Computed values

We ran r2SCAN meta-GGA on B2 NiAl (Pm-3m) (+4.5% shear strain between [110] and [001]) and found that its lowest zone-center optical phonon frequency (negative if imaginary) is 279.6 cm⁻¹.